Calculated properties

Task: estimate the SevenNet-0 (machine-learned potential) result for Bi2SeO6 [Ccce].
Answer: volume per atom 14.4 Å3/atom

Task: estimate the DFT-r2SCAN result for neutral carbon in an interstitial position in AgPd3Hf2 [P4mm, #99] (24-atom cell).
Answer: maximum change in position of a host atom 0.225 Å

Task: estimate the DFT-PBEsol result for a substitutional iron impurity at the manganese site in Al6Mn [Cmcm, #63] (1 in 4).
Answer: N(E) within ~0.4 eV of E_F 0.315 states/eV per atom

Task: estimate the DFT-PBEsol result for a neutral Cr-on-Mn antisite in CrMnFeGa [F-43m] (32-atom cell).
Answer: average nearest-neighbor outward relaxation at the defect site 0.006 Å and maximum change in position of a host atom 0.017 Å

Task: estimate the WC result for Au4SrBa [P6/mmm, #191].
Answer: N(E) within ~0.4 eV of E_F 0.346 states/eV per atom

Q: What does DFT-HSE06 give for Ir2Ta [Pnma, #62]?
A: The N(E) within ~0.4 eV of E_F is 0.340 states/eV per atom.

Q: What does DFT-r2SCAN give for a neutral vacancy on the potassium sublattice in Cd4KAs3 [R-3m, #166] (32-atom cell)?
A: The average nearest-neighbor outward relaxation at the defect site is 0.014 Å and the maximum change in position of a host atom is 0.094 Å.

Q: What does DFT-PBEsol give for the AlGa4InSb6 (010) surface [Cm, #8] (13.1 Å film)?
A: The ionisation energy is 4.73 eV.

Q: What does DFT-HSE06 give for a neutral vacancy on the indium sublattice (site 1 of 6) in In6NP3As2 [Cm, #8] (36-atom cell, from the pure elements) (remark: doubtful: it includes the strain energy of another functional's geometry)?
A: The ΔE_f is 3.05 eV.

Task: estimate the HISS result for Pd5HgAs [P4/mmm].
Answer: N(E) within ~0.4 eV of E_F 0.259 states/eV per atom

Task: estimate the DFT-r2SCAN result for a substitutional strontium impurity at the barium site in Ga2Ni3Ba [P-1, #2] (1 in 4).
Answer: substitution energy E_sub -0.02 eV

Q: What does DFT-PBEsol give for In5GaP6 [Pm]?
A: The volume per atom is 24.5 Å3/atom.